BaCaTi2O6 (P4mm) was studied in MS2 (remark: doubtful), where its hole conductivity effective mass (directional harmonic mean) equals 1.587 m0. GeSnO4 (Cmmm) was studied in PBEsol, where its hole conductivity effective mass (directional harmonic mean) equals 1.340 m0. B1 magnesia (uniaxial strain ε = +1.5% along [110]) was studied in GLLB-SC, where its hole conductivity effective mass (directional harmonic mean) equals 1.179 m0. Within PBEsol, Al2BiLaO6 (P42/mcm) (under biaxial strain of -3% in the (001) plane, other dimensions fixed) is found to have a hole conductivity effective mass (directional harmonic mean) of 0.588 m0, a strain energy of 31.38 meV per atom and an average of the two in-plane principal stresses (tension taken as positive) of -16.40 GPa. SnZrBa2O6 (P4/mmm) (uniaxial strain ε = +0.5% along [100]) was studied in r2SCAN (remark: doubtful), where its hole conductivity effective mass (directional harmonic mean) equals 1.404 m0. Within vdW-DF, TiAl2SrO6 (R32) (external pressure of 6 GPa) is found to have a hole conductivity effective mass (directional harmonic mean) of 1.385 m0. ZrNiLi2O4 (C2/m) (uniaxial strain ε = -0.8% along [010]) was studied in PBE, where its hole conductivity effective mass (directional harmonic mean) equals 1.426 m0, its maximum site-projected spin moment equals 1.514 μ_B, its strain energy equals 0.588 meV per atom and its axial stress under uniaxial loading (tensile positive) equals -2.057 GPa. Na2MnZnP2 (P-4m2) was studied in PBE, where its hole conductivity effective mass (directional harmonic mean) equals 0.388 m0 and its maximum site-projected spin moment equals 3.592 μ_B. Within SCAN, Ga2In2SSe3 (P3m1) (under biaxial strain of -1% in the (0001) plane) is found to have a hole conductivity effective mass (directional harmonic mean) of 0.411 m0. Within PBEsol, MoHfGaAlO8 (Cm) (under biaxial strain of +2.4% in the (010) plane, other dimensions fixed) (remark: doubtful) is found to have a hole conductivity effective mass (directional harmonic mean) of 8.243 m0. Within PBE, ScTaO4 (P-4m2) is found to have a hole conductivity effective mass (directional harmonic mean) of 1.363 m0. Within r2SCAN, GaAl2B2N5 (R3m) (on the lattice of InAl2B2N5) is found to have a hole conductivity effective mass (directional harmonic mean) of 0.649 m0.